First-principles data

| Formula | Symmetry | System | Theory | Remark | Formation energy [eV/atom] |
|---|---|---|---|---|---|
| orthorhombic InB3N4 | Pmm2 | - | MACE-MPA-0 (machine-learned potential) | doubtful: it includes the strain energy of another functional's geometry | -0.12 |
| monoclinic VBiO2F2 | C2/c | - | PBE+U | - | -2.54 |
| orthorhombic AlTaS4 | Cmmm | - | PBE | - | -0.94 |
| cubic Co3ZnN | Pm-3m | - | revPBE | doubtful: it includes the strain energy of another functional's geometry | -0.13 |
| Pb2SSe | P4/mmm | - | LDA | doubtful: it includes the strain energy of another functional's geometry | -0.54 |
| monoclinic GaAl2N2As | P21 | - | LAK | doubtful: it includes the strain energy of another functional's geometry | -0.80 |
| rhombohedral Bi2AlGaO6 | R3 | - | LDA | doubtful: it includes the strain energy of another functional's geometry | -1.97 |
| orthorhombic TaReB | Fmmm | - | r2SCAN | doubtful: it includes the strain energy of another functional's geometry | -0.42 |
| tetragonal ordered Rb0.5Li0.5H | P4/mmm | - | PBE | - | 0.01 |
| Mg2LaSbO6 | R-3 | - | MACE-MPA-0 (machine-learned potential) | - | -2.57 |
| WVS3Se | P3m1 | - | r2SCAN | doubtful: it includes the strain energy of another functional's geometry | -0.90 |
| monoclinic Hf2Zr2NbN5 | Cm | - | r2SCAN | doubtful: it includes the strain energy of another functional's geometry | -1.82 |
| trigonal Mg4GeSiO8 | P3m1 | - | RPBE | doubtful: it includes the strain energy of another functional's geometry | -2.31 |
| rhombohedral TiMo | R-3m | - | optB88-vdW | - | 0.13 |
| NiCl2 | - | sheet | PET-OMat-S (machine-learned potential) | - | -0.81 |
| monoclinic PdNi2ZnSb4 | P2/m | - | MACE-MPA-0 (machine-learned potential) | - | -0.24 |
| tetragonal CrMoO6 | P4/mmm | - | LAK | doubtful: it includes the strain energy of another functional's geometry | -1.64 |
| CdSn3S3Te | Pmm2 | - | PBE | - | -0.34 |
| trigonal HfTiWN3 | P3m1 | - | r2SCAN | doubtful: it includes the strain energy of another functional's geometry | -1.26 |
| tetragonal MoFe | P4/mmm | - | LDA | doubtful: it includes the strain energy of another functional's geometry | 0.17 |
| Na3LiI4 | P-43m | - | MS2 | - | -1.39 |
| monoclinic InVS2Se2 | Cm | - | LDA | doubtful: it includes the strain energy of another functional's geometry | -0.53 |
| orthorhombic W3CrO12 | Pmmm | - | r2SCAN | doubtful: it includes the strain energy of another functional's geometry | -1.93 |
| trigonal Cs2PbSiO4 | P-3m1 | - | PW91 | - | -1.21 |